Computed values

With DFT-HSE06, we obtain for the Al_Sn defect (site 3 of 3) in Sn₃Ge₅ (space group Cm, no. 8) (1 in 12) (remark: doubtful: it includes the strain energy of another functional's geometry) a substitution energy E_sub of 0.1 eV.
With r2SCAN+rVV10, we obtain for Mo substituting for Co in Co3Si (space group P63/mmc) (1 in 18) a substitution energy E_sub of 0.4 eV.
Calculations on the Ga_As defect in ZrNi₅As (space group P4/mmm, no. 123) (1 in 4) with r2SCAN+SOC yield a substitution energy E_sub of 0.2 eV.
Calculations on Au substituting for Ni in Ru2Ni (space group Cmcm) (1 in 12) with DFT-HSE06 (remark: doubtful: it includes the strain energy of another functional's geometry) yield a substitution energy E_sub of 1.3 eV.